Computed values

thermal ALD of ScSi on Sc/Si-terminated ScSi(010) (axes c < a < b) from ScCp3, then SiHCl3, then H2, doses: 10 Pa for 2 s then 100 Pa for 10 s then 100 Pa for 10 s, with 5 s purges; a mean-field microkinetic model on RPBE//rev-vdW-DF2 (worse than guessing on published processes) (remark: this model missed its lab check; the model has no silicide that is richer in Si; the precursor already loosens a ligand as it lands; the model has no sink for the precursor's carbon, so any that stays limits growth; some by-products' volatility is assumed; no growth of ScSi; that may be false, as this functional puts deposition too far uphill); net Sc growth per cycle at 100 °C 0.00 atoms/nm²